First-principles data

NiSrSi3 [No. 107], (001) face, terminated by Sr over Si by r2SCAN => vacuum work function 2.2 eV
orthorhombic strontium zirconate [No. 62], V_O, Wyckoff position 4c at (0.48, 0.25, 0.57) by r2SCAN with HSE06 band edges (remark: further charges may be stable) => (2+/1+) double donor level above the valence band 3.60 eV, (2+/1+) double donor level below the conduction band 1.71 eV, (1+/0) donor level above the valence band 4.55 eV, (1+/0) donor level below the conduction band 0.76 eV